Computed values

Task: estimate the HSE06@PBE result for Mg3Zn3Al4N8 [C2] (+3% uniaxial strain along [010], other dimensions held).
Answer: calculated bandgap 2.93 eV

Q: What does HSEsol give for ordered Na0.8Li0.2Br [I4/mmm] (+1% uniaxial strain along [001])?
A: The calculated bandgap is 5.11 eV.

Q: What does DFT (LDA) give for SrAuAs [P63/mmc] (+1.5% biaxial strain in the (10-10) plane)?
A: The calculated bandgap is 0.00 eV.

Task: estimate the DFT-r2SCAN result for CoNi3Ge2Si2 [Pmm2] (-3.6% uniaxial strain along [010], other dimensions held).
Answer: calculated bandgap 0.00 eV